Calculated properties

| crystal | symmetry | case | theory | remark | result | lab value |
|---|---|---|---|---|---|---|
| ScTaPb2Ge2 | C2 | under biaxial strain of +4.5% in the (100) plane, other dimensions fixed | LDA | - | density of states N(E) averaged over approximately EF ± 0.2 eV 0.520 states/eV per atom | - |
| PtPdAuIn | Pmm2 | - | PBE | - | d_max from Pd to its first coordination shell 3.033 Å | - |
| ordered Si0.5Sn0.5 | P3m1 | (0001) in-plane biaxial strain of -1% | LDA | - | calculated E_gap 0.41 eV | - |
| In5Ga3P3Sb5 | Pm | under biaxial strain of +2.4% in the (100) plane, other dimensions fixed | r2SCAN | - | calculated E_gap 0.00 eV | - |
| CrTiZrN3 | Imm2 | - | SevenNet-0 (machine-learned potential) | - | K0 263 GPa | - |
| NbW3SSe7 | P3m1 | +2% uniaxial strain along [1-100] | GFN1-xTB (tight binding) | - | cell volume per atom 18.6 Å3/atom | - |
| ScMnC2 | R-3m | - | SevenNet-0 (machine-learned potential) | doubtful: it relaxed to a cell whose proportions differ from the given one's by over 8% | K0 208 GPa | - |
| InAlPAs | R3m | - | AM05 | - | hole effective mass (harmonic mean over directions) 0.156 m₀ | - |
| HfNbC2 | P4/mmm | - | PBE | - | elastic modulus C13 108.4 GPa; elastic modulus C33 612.7 GPa; elastic modulus C44 178.6 GPa; Poisson's ratio νH in the Hill approximation 0.201; longitudinal wave speed cL in a polycrystal 7.222 km s⁻¹; polycrystalline shear wave velocity 4.418 km s⁻¹ | - |
| ordered Ge0.9Si0.1 | R3m | (0001) in-plane biaxial strain of -3.6% | PBEsol | - | strain perpendicular to the (0001) plane 1.489 % | - |
| beta-tin(IV) nitride | P6_3/m | - | WC | - | minimum optical phonon frequency ω_min at the Γ point (imaginary modes negative) -94.20 cm^-1 | - |
| CsLiClI | R3m | - | PBE | - | ρ 3.539 g/cm3; mean nearest-neighbour (NN) spacing 3.102 Å; length of lattice vector a 4.546 Å; cell length c 23.77 Å; Li-site bond length averaged over the 6 nearest neighbours 3.020 Å | - |
| W3MoGeSi7 | Pm | (010) in-plane biaxial strain of -3% | r2SCAN | - | length of lattice vector a 4.402 Å; b 4.611 Å; cell length c 7.653 Å; ρ 9.799 g/cm3; mean nearest-neighbour (NN) spacing 2.520 Å; minimum first-shell distance around Ge 2.548 Å | - |
| AgNiAsCl | R3m | (0001) in-plane biaxial strain of +1.5% | PW91 | - | calculated E_gap 0.00 eV | - |
| ScMn2AlAs | I4mm | opposite spins on successive (100) layers | PBEsol | - | cell volume per atom 15.3 Å3/atom | - |
| HfAgGe | I4/mmm | - | vdW-DF2 | doubtful: it includes the strain energy of another functional's geometry | ΔHf -0.04 eV/atom | - |
| AlPO4 | I-4 | - | PBE+D3(BJ) | - | G_VRH 22.10 GPa; Young's modulus (Voigt–Reuss–Hill average) 50.03 GPa; elastic modulus C11 62.84 GPa; elastic modulus C12 -21.29 GPa; elastic modulus C13 18.17 GPa | AlPO4 (berlinite, P3121): shear modulus = 33 GPa (single crystal, 298 K, isotropic average) |
| Cs2PbSnBr6 | P4/mmm | in the unit cell of Cs2PbSnI6 | PBE | - | mean nearest-neighbour (NN) spacing 3.399 Å; Br-site bond length averaged over the 2 nearest neighbours 3.178 Å | - |
| Ag2CuSn | Pm | +0.8% axial strain in the [010] direction | rev-vdW-DF2 | - | density of states N(E) averaged over approximately EF ± 0.4 eV 0.258 states/eV per atom | - |
| V4Cr3AgO12 | P1 | - | PBE+U | - | ΔHf -2.15 eV/atom | - |
| Si3Ge3N8 | C2 | - | HSE06@PBE | - | calculated minimum vertical band gap 4.598 eV | - |
| α-molybdenum monoboride | - | +1% axial strain in the [110] direction | PBEsol | - | density of states N(E) averaged over approximately EF ± 0.2 eV 0.338 states/eV per atom; strain energy Es 1.761 meV atom⁻¹; uniaxial normal stress (compression negative) 5.548 GPa | - |
| YSc2In3N6 | C2/m | (010) in-plane biaxial strain of +1% | PBEsol | doubtful | me* 0.21 m₀ | - |
| InCu7O4 | C2/m | (100) in-plane biaxial strain of -1% | PBEsol | - | strain energy Es 0.320 meV atom⁻¹; average in-plane stress (σxx + σyy)/2 (tensile > 0) -0.315 GPa | - |